Computed values

[PET-OMat-S (machine-learned potential)] ThSi2-type YSi2 (I41/amd), biaxially strained by +1.2% in the (001) plane: energy relative to the unstrained cell = 1.317 meV/atom, mean in-plane stress, positive in tension = 0.795 GPa
[PET-MAD-S 1.6+D3(BJ) (machine-learned potential)] orthorhombic GeAsSe (Pnna), +2.25% equibiaxial strain in (001), other strain components zero: energy relative to the unstrained cell = 7.750 meV/atom, mean in-plane stress, positive in tension = 2.053 GPa
[PET-OMat-S (machine-learned potential)] monoclinic W2S3 (P21/m), biaxially strained by +0.5% in the (001) plane: energy relative to the unstrained cell = 0.484 meV/atom, mean in-plane stress, positive in tension = 0.948 GPa
[Stillinger-Weber (force field)] Mo2WS6, 2D form, biaxially strained in plane by +4.5%: energy relative to the unstrained cell = 43.54 meV/atom, mean in-plane stress, positive in tension = 4.944 N/m
[GFN1-xTB (tight binding)] trigonal Bi2Te3 (P-3m1), biaxially strained by +2% in the (0001) plane: energy relative to the unstrained cell = 3.333 meV/atom, mean in-plane stress, positive in tension = 0.903 GPa
[r2SCAN meta-GGA] scheelite-type LuVO4 (I41/a), -3.6% biaxial strain in the (110) plane: energy relative to the unstrained cell = 22.42 meV/atom, mean in-plane stress, positive in tension = -7.700 GPa
[rev-vdW-DF2] ZrMo2O8 (P-3m1), +2% uniaxial strain along [1-100]: energy relative to the unstrained cell = 1.523 meV/atom, uniaxial stress, positive in tension = 1.469 GPa
[SevenNet-l3i5 (machine-learned potential)] tetragonal InAg4Sc5 (P4/mmm), biaxially strained by +0.75% in the (001) plane: energy relative to the unstrained cell = 0.271 meV/atom, mean in-plane stress, positive in tension = 0.300 GPa
[PET-OMat-S (machine-learned potential)] monoclinic Pb6STe5 (C2/m), biaxially strained by +2% in the (010) plane: energy relative to the unstrained cell = 5.390 meV/atom, mean in-plane stress, positive in tension = 1.229 GPa
[SevenNet-l3i5 (machine-learned potential)] orthorhombic Ga4BaO7 (Pmn21), biaxially strained by -0.5% in the (001) plane: energy relative to the unstrained cell = 0.206 meV/atom, mean in-plane stress, positive in tension = -0.432 GPa
[DFT (PBEsol)] rhombohedral Ta2BaAs2O11 (R-3m), [1-100], [11-20] shear strain component = +3%: energy relative to the unstrained cell = 2.305 meV/atom, shear stress = 1.615 GPa
[CHGNet 0.3.0 (machine-learned potential)] monoclinic TaLaBa2O6 (C2/m), uniaxial strain ε = +0.5% along [100]: energy relative to the unstrained cell = 0.137 meV/atom, uniaxial stress, positive in tension = 0.528 GPa
[MACE-MPA-0 (machine-learned potential)] tetragonal UYO4 (P4/mmm), biaxially strained by +1.6% in the (001) plane: energy relative to the unstrained cell = 9.196 meV/atom, mean in-plane stress, positive in tension = 6.983 GPa
[EAM (force field)] orthorhombic CoW5 (Cmmm), uniaxial strain ε = -0.75% along [100]: energy relative to the unstrained cell = 0.934 meV/atom, uniaxial stress, positive in tension = -2.592 GPa
[DFT (PBEsol)] monoclinic ordered Hg0.5Zn0.5Se (Cm), uniaxial strain ε = -0.75% along [11-20] (remark: doubtful: it relaxed to a cell whose proportions differ from the given one's by over 8%): energy relative to the unstrained cell = 0.228 meV/atom, uniaxial stress, positive in tension = -0.367 GPa
[PET-OMAD-S (machine-learned potential)] monoclinic Cu2ScHfSi2 (P21/m), biaxially strained by +2.4% in the (100) plane: energy relative to the unstrained cell = 13.48 meV/atom, mean in-plane stress, positive in tension = 5.851 GPa
[rVV10] triclinic C4H20Cl6Ir2O6 (P-1), +3% [100] uniaxial strain, lateral dimensions fixed: energy relative to the unstrained cell = 0.852 meV/atom, uniaxial stress, positive in tension = 0.770 GPa
[SevenNet-0 (machine-learned potential)] alpha-TeO2 (P41212), uniaxial strain ε = -2% along [001]: energy relative to the unstrained cell = 1.081 meV/atom, uniaxial stress, positive in tension = -1.139 GPa
[PET-OMat-S (machine-learned potential)] wurtzite-derived beta-GaCuO2, uniaxial strain ε = -0.8% along [001]: energy relative to the unstrained cell = 0.329 meV/atom, uniaxial stress, positive in tension = -1.061 GPa
[GFN1-xTB (tight binding)] SC16 GaAs, uniaxial strain ε = -1% along [110]: energy relative to the unstrained cell = 0.606 meV/atom, uniaxial stress, positive in tension = -0.849 GPa
[r2SCAN meta-GGA] monoclinic Cu7Hg3 (C2/m), +3% [001] uniaxial strain, lateral dimensions fixed (remark: doubtful): energy relative to the unstrained cell = 5.522 meV/atom
[PET-OMAD-S (machine-learned potential)] post-perovskite MgGeO3 (Cmcm), +2% biaxial strain in the (100) plane: energy relative to the unstrained cell = 9.612 meV/atom, mean in-plane stress, positive in tension = 7.978 GPa
[r²SCAN+D3(BJ)-ATM] tetragonal SnGaYSi (P4/mmm), biaxially strained by +1% in the (110) plane: energy relative to the unstrained cell = 1.878 meV/atom, mean in-plane stress, positive in tension = 1.412 GPa
[PET-OMat-S (machine-learned potential)] tetragonal BaLi2SiO4 (I-42m), biaxially strained by +1% in the (100) plane: energy relative to the unstrained cell = 0.811 meV/atom, mean in-plane stress, positive in tension = 1.008 GPa
[DFT (PBEsol)] triclinic ZrIn4Te4 (P-1), +2% [001] uniaxial strain, lateral dimensions fixed: energy relative to the unstrained cell = 2.207 meV/atom, uniaxial stress, positive in tension = 1.148 GPa
[r2SCAN meta-GGA] Li6UO6 (R-3m), +3% biaxial strain in the (0001) plane: energy relative to the unstrained cell = 11.66 meV/atom, mean in-plane stress, positive in tension = 5.245 GPa
[PET-OMat-S (machine-learned potential)] Pd2Cu2Sn (C2/m), +1% biaxial strain in the (001) plane: energy relative to the unstrained cell = 1.170 meV/atom, mean in-plane stress, positive in tension = 1.285 GPa
[r2SCAN meta-GGA] tetragonal Pd5Co3 (P4/mmm), biaxially strained by -3% in the (001) plane (remark: doubtful): energy relative to the unstrained cell = 22.01 meV/atom
[MS-B86bl] Sr2Pd4As3Pb (P-4m2), -2.25% biaxial strain in the (110) plane (remark: doubtful): energy relative to the unstrained cell = 7.561 meV/atom
[SevenNet-0 (machine-learned potential)] hexagonal Al3Ti4 (P6/mmm), uniaxial strain ε = +2% along [11-20]: energy relative to the unstrained cell = 1.765 meV/atom, uniaxial stress, positive in tension = 1.684 GPa
[MACE-MPA-0 (machine-learned potential)] monoclinic BiLaO4 (C2/c), uniaxial strain ε = -0.5% along [010]: energy relative to the unstrained cell = 0.135 meV/atom, uniaxial stress, positive in tension = -0.577 GPa
[EAM (force field)] 4H-Ag (P63/mmc), -2% uniaxial strain along [0001]: energy relative to the unstrained cell = 3.175 meV/atom, uniaxial stress, positive in tension = -2.984 GPa